YAl2CNO (R-3m)
functional: MACE-MPA-0 (machine-learned potential)
elastic modulus C44: 109.5 GPa
polycrystalline Poisson's ratio ν (Hill average): 0.217
longitudinal sound velocity v_l (polycrystalline): 8.350 km/s
speed of sound (shear waves, polycrystal): 5.020 km/s
elastic-constant Debye temperature T_D: 714.4 K

Ti2SnO6 (P-31m)
functional: rigid-ion Morse (force field)
elastic modulus C44: 129.1 GPa
polycrystalline Poisson's ratio ν (Hill average): 0.259
longitudinal sound velocity v_l (polycrystalline): 8.436 km/s
speed of sound (shear waves, polycrystal): 4.811 km/s
elastic-constant Debye temperature T_D: 717.1 K

rhombohedral Ba2KO6At (R-3)
functional: HSE
elastic modulus C44: 8.97 GPa

Li2AlBS4 (I-4)
functional: MACE-MPA-0+D3(BJ) (machine-learned potential)
elastic modulus C44: 44.92 GPa
polycrystalline Poisson's ratio ν (Hill average): 0.313
longitudinal sound velocity v_l (polycrystalline): 6.795 km/s
speed of sound (shear waves, polycrystal): 3.542 km/s
elastic-constant Debye temperature T_D: 460.7 K

hexagonal CuPdSr2As2 (P-6m2)
functional: PET-MAD-S 1.6 (machine-learned potential)
elastic modulus C44: 32.86 GPa
polycrystalline Poisson's ratio ν (Hill average): 0.271
longitudinal sound velocity v_l (polycrystalline): 4.314 km/s
speed of sound (shear waves, polycrystal): 2.418 km/s
elastic-constant Debye temperature T_D: 281.5 K

MgAgSn2 (P4/mmm)
functional: PET-OMAD-S (machine-learned potential)
elastic modulus C44: 7.89 GPa
polycrystalline Poisson's ratio ν (Hill average): 0.431
longitudinal sound velocity v_l (polycrystalline): 3.081 km/s
speed of sound (shear waves, polycrystal): 1.069 km/s
elastic-constant Debye temperature T_D: 129.5 K

tetragonal PtCaSiGe2 (I4mm)
functional: PET-OMat-S (machine-learned potential)
elastic modulus C44: 33.00 GPa
polycrystalline Poisson's ratio ν (Hill average): 0.360
longitudinal sound velocity v_l (polycrystalline): 4.258 km/s
speed of sound (shear waves, polycrystal): 1.993 km/s
elastic-constant Debye temperature T_D: 248.2 K

InGeGaTe3 (I4mm)
functional: GGA-PBEsol
elastic modulus C44: 1.91 GPa
polycrystalline Poisson's ratio ν (Hill average): 0.392

tetragonal Al2GeSe (I-42d)
functional: PET-OMAD-S (machine-learned potential)
elastic modulus C44: 34.66 GPa
polycrystalline Poisson's ratio ν (Hill average): 0.293
longitudinal sound velocity v_l (polycrystalline): 5.114 km/s
speed of sound (shear waves, polycrystal): 2.767 km/s
elastic-constant Debye temperature T_D: 320.3 K

rhombohedral InZnPtBa (R3m)
functional: PET-OMAD-S (machine-learned potential)
elastic modulus C44: 11.05 GPa
polycrystalline Poisson's ratio ν (Hill average): 0.373
longitudinal sound velocity v_l (polycrystalline): 2.905 km/s
speed of sound (shear waves, polycrystal): 1.307 km/s
elastic-constant Debye temperature T_D: 148.6 K

tetragonal InCuSc2 (P4/mmm)
functional: PET-MAD-S 1.6 (machine-learned potential)
elastic modulus C44: 53.94 GPa
polycrystalline Poisson's ratio ν (Hill average): 0.278
longitudinal sound velocity v_l (polycrystalline): 4.753 km/s
speed of sound (shear waves, polycrystal): 2.635 km/s
elastic-constant Debye temperature T_D: 324.5 K

tetragonal Ru2TiSb (P4/mmm)
functional: PET-MAD-S 1.6 (machine-learned potential)
elastic modulus C44: 64.74 GPa
polycrystalline Poisson's ratio ν (Hill average): 0.311
longitudinal sound velocity v_l (polycrystalline): 5.228 km/s
speed of sound (shear waves, polycrystal): 2.737 km/s
elastic-constant Debye temperature T_D: 365.8 K

trigonal SnSi5C6 (P31m)
functional: PET-MAD-S 1.6 (machine-learned potential)
elastic modulus C44: 132.5 GPa
polycrystalline Poisson's ratio ν (Hill average): 0.186
Vickers hardness (empirical model): 23.83 GPa
longitudinal sound velocity v_l (polycrystalline): 9.998 km/s
speed of sound (shear waves, polycrystal): 6.212 km/s
elastic-constant Debye temperature T_D: 911.0 K

tetragonal In4PAs2Sb (P-4m2)
functional: PET-OMAD-S (machine-learned potential)
elastic modulus C44: 31.72 GPa
polycrystalline Poisson's ratio ν (Hill average): 0.306
Vickers hardness (empirical model): 3.494 GPa
longitudinal sound velocity v_l (polycrystalline): 3.899 km/s
speed of sound (shear waves, polycrystal): 2.059 km/s
elastic-constant Debye temperature T_D: 223.1 K

tetragonal CoMg4 (I4/m)
functional: EAM (force field)
elastic modulus C44: 34.26 GPa
polycrystalline Poisson's ratio ν (Hill average): 0.377
longitudinal sound velocity v_l (polycrystalline): 5.113 km/s
speed of sound (shear waves, polycrystal): 2.274 km/s
elastic-constant Debye temperature T_D: 279.9 K

rhombohedral NbHf3N3 (R3m)
functional: SevenNet-0 (machine-learned potential)
elastic modulus C44: 54.03 GPa
polycrystalline Poisson's ratio ν (Hill average): 0.381
longitudinal sound velocity v_l (polycrystalline): 4.745 km/s
speed of sound (shear waves, polycrystal): 2.080 km/s
elastic-constant Debye temperature T_D: 295.8 K

tetragonal Cu2AgAu3 (P4/mmm)
functional: EAM (force field)
elastic modulus C44: 57.05 GPa
polycrystalline Poisson's ratio ν (Hill average): 0.373
longitudinal sound velocity v_l (polycrystalline): 3.459 km/s
speed of sound (shear waves, polycrystal): 1.556 km/s
elastic-constant Debye temperature T_D: 210.8 K

hexagonal NiRu2Mo (P-6m2)
functional: SevenNet-l3i5 (machine-learned potential)
elastic modulus C44: 31.80 GPa
polycrystalline Poisson's ratio ν (Hill average): 0.404
longitudinal sound velocity v_l (polycrystalline): 5.373 km/s
speed of sound (shear waves, polycrystal): 2.158 km/s
elastic-constant Debye temperature T_D: 303.9 K

tetragonal AuTiHf (P4/nmm)
functional: MACE-MPA-0 (machine-learned potential)
elastic modulus C44: 88.12 GPa
polycrystalline Poisson's ratio ν (Hill average): 0.348
longitudinal sound velocity v_l (polycrystalline): 4.006 km/s
speed of sound (shear waves, polycrystal): 1.934 km/s
elastic-constant Debye temperature T_D: 243.6 K

tetragonal Zn4SSe2Te (P-4m2)
functional: PET-MAD-S 1.6 (machine-learned potential)
elastic modulus C44: 40.92 GPa
polycrystalline Poisson's ratio ν (Hill average): 0.283
longitudinal sound velocity v_l (polycrystalline): 4.407 km/s
speed of sound (shear waves, polycrystal): 2.423 km/s
elastic-constant Debye temperature T_D: 281.7 K

tetragonal Ti3Pt3Ge2Sn (I-4m2)
functional: PET-OMAD-S (machine-learned potential)
elastic modulus C44: 73.38 GPa
polycrystalline Poisson's ratio ν (Hill average): 0.326
longitudinal sound velocity v_l (polycrystalline): 4.758 km/s
speed of sound (shear waves, polycrystal): 2.416 km/s
elastic-constant Debye temperature T_D: 307.8 K

trigonal GaInSTe (P-3m1)
functional: rVV10
elastic modulus C44: 10.07 GPa
polycrystalline Poisson's ratio ν (Hill average): 0.295

rhombohedral VTa2HfC3 (R3m)
functional: SevenNet-0 (machine-learned potential)
elastic modulus C44: 88.43 GPa
polycrystalline Poisson's ratio ν (Hill average): 0.333
longitudinal sound velocity v_l (polycrystalline): 5.400 km/s
speed of sound (shear waves, polycrystal): 2.704 km/s
elastic-constant Debye temperature T_D: 388.9 K

rhombohedral Nb5TaC3 (R3)
functional: PET-MAD-S 1.6 (machine-learned potential)
elastic modulus C44: 42.02 GPa
polycrystalline Poisson's ratio ν (Hill average): 0.353
longitudinal sound velocity v_l (polycrystalline): 5.810 km/s
speed of sound (shear waves, polycrystal): 2.771 km/s
elastic-constant Debye temperature T_D: 384.1 K

hexagonal Al3CuZr3Si2 (P-62m)
functional: PET-MAD-S 1.6 (machine-learned potential)
elastic modulus C44: 97.44 GPa
polycrystalline Poisson's ratio ν (Hill average): 0.281
longitudinal sound velocity v_l (polycrystalline): 6.256 km/s
speed of sound (shear waves, polycrystal): 3.451 km/s
elastic-constant Debye temperature T_D: 449.0 K

tetragonal VY2AsO8 (I-4m2)
functional: GGA-PBEsol
elastic modulus C44: 53.60 GPa
polycrystalline Poisson's ratio ν (Hill average): 0.327
longitudinal sound velocity v_l (polycrystalline): 6.775 km/s
speed of sound (shear waves, polycrystal): 3.437 km/s
elastic-constant Debye temperature T_D: 486.1 K

BaLaCu2Bi2 (P-3m1)
functional: SevenNet-0 (machine-learned potential)
elastic modulus C44: 14.69 GPa
polycrystalline Poisson's ratio ν (Hill average): 0.349
longitudinal sound velocity v_l (polycrystalline): 2.886 km/s
speed of sound (shear waves, polycrystal): 1.388 km/s
elastic-constant Debye temperature T_D: 151.6 K

tetragonal K2Cs2OI2 (I4/mmm)
functional: MACE-MPA-0 (machine-learned potential)
elastic modulus C44: 2.04 GPa
polycrystalline Poisson's ratio ν (Hill average): 0.293

tetragonal AlGaBaS4 (P4/nbm)
functional: PET-OMat-S (machine-learned potential)
elastic modulus C44: 14.58 GPa
polycrystalline Poisson's ratio ν (Hill average): 0.269
longitudinal sound velocity v_l (polycrystalline): 4.049 km/s
speed of sound (shear waves, polycrystal): 2.276 km/s
elastic-constant Debye temperature T_D: 252.1 K

YIn2GaN4 (P-42m)
functional: PET-OMat-S (machine-learned potential)
elastic modulus C44: 64.74 GPa
polycrystalline Poisson's ratio ν (Hill average): 0.325
longitudinal sound velocity v_l (polycrystalline): 5.587 km/s
speed of sound (shear waves, polycrystal): 2.845 km/s
elastic-constant Debye temperature T_D: 380.8 K

CaAgIn2 (R3m)
functional: PET-OMAD-S (machine-learned potential)
elastic modulus C44: 20.86 GPa
polycrystalline Poisson's ratio ν (Hill average): 0.304
longitudinal sound velocity v_l (polycrystalline): 3.259 km/s
speed of sound (shear waves, polycrystal): 1.730 km/s
elastic-constant Debye temperature T_D: 196.2 K

tetragonal sodium zinc arsenate (NaZnAsO4) (I-4)
functional: PET-OMat-S+D3(BJ) (machine-learned potential)
elastic modulus C44: 26.85 GPa
polycrystalline Poisson's ratio ν (Hill average): 0.333
longitudinal sound velocity v_l (polycrystalline): 4.627 km/s
speed of sound (shear waves, polycrystal): 2.315 km/s
elastic-constant Debye temperature T_D: 313.1 K